Calculated properties

Within transition-state theory on HSE06-D3(BJ)//r2SCAN+rVV10, the etch step (*Si)2CCl2 + HCl(g) → (*Si)CHCl2 + *SiCl (HCl breaking the C-Si back bond; once the site has reacted with 1 Cl2; C in place of the reacting Si atom) on Si(100)-(2×1), with one Cl on each dimer atom (1.18 nm² cell) (remark: r2SCAN+rVV10 missed its lab check on barriers; a lower path may exist; includes the strain of a crowded layer) is found to have a log10 of the rate of crossing the barrier in s⁻¹ (from the gas at 1 Torr, per free site, 25 °C) of -32.3, a log10 of the rate of crossing the barrier in s⁻¹ (from the gas at 1 Torr, per free site, 250 °C) of -17.2, a log10 of the rate of crossing the barrier in s⁻¹ (from the gas at 1 Torr, per free site, 600 °C) of -9.0, a log10 of the rate constant of crossing the barrier in s⁻¹ (from the adsorbed state, 25 °C) of -26.9 and a log10 of the rate constant of crossing the barrier in s⁻¹ (from the adsorbed state, 250 °C) of -10.9.

Within transition-state theory on RPBE//r2SCAN+rVV10, the etch step (*O)3SiF + PF5(g) → (*O)2SiF2 + *OPF4 (PF5 breaking the Si-O back bond) on α-cristobalite SiO2 cut along the (101) plane and hydroxylated to 4.9 Q³ Si–OH groups per nm² (1.63 nm² cell) (remark: r2SCAN+rVV10 missed its lab check on barriers) is found to have a log10 of the rate of crossing the barrier in s⁻¹ (from the gas at 1 Torr, per free site, 25 °C) of -34.5, a log10 of the rate of crossing the barrier in s⁻¹ (from the gas at 1 Torr, per free site, 250 °C) of -19.8 and a log10 of the rate of crossing the barrier in s⁻¹ (from the gas at 1 Torr, per free site, 600 °C) of -11.8.

Within transition-state theory on ωB97M-V//r2SCAN+rVV10, the reaction Si2H6(g) → Si2H5* + H* (dissociative adsorption; Si2H5 goes to the Ge atom and H to the Si atom) at the two atoms of one dimer (bare Si and bare Ge) on otherwise H-covered Si(001)-2×1 (2.36 nm² cell) (remark: r2SCAN+rVV10 missed its lab check on barriers) is found to have a log10 of the rate of crossing the barrier in s⁻¹ (from the gas at 1 Torr, per free site, 400 °C) of 2.9, a log10 of the rate of crossing the barrier in s⁻¹ (from the gas at 1 Torr, per free site, 600 °C) of 2.7, a log10 of the rate of crossing the barrier in s⁻¹ (from the gas at 1 Torr, per free site, 800 °C) of 2.6, a log10 of the rate of crossing the barrier in s⁻¹ (from the gas at 1 Torr, per free site, 1000 °C) of 2.5, a log10 of the rate constant of crossing the barrier in s⁻¹ (from the adsorbed state, 400 °C) of 9.5 and a log10 of the rate constant of crossing the barrier in s⁻¹ (from the adsorbed state, 600 °C) of 10.1.